First-principles data

## gaseous [InCl2(OAc)]2
PBE0-D3(BJ) results
distance between the two central atoms: 3.929 Å